Ba5LaO6 (C2/m) by DFT-r2SCAN → shear modulus 39.8 GPa, Young's modulus 103 GPa, Poisson ratio 0.29, density 6.25 g/cm³, hydrostatic bulk modulus 80.8 GPa, universal anisotropy index 0.02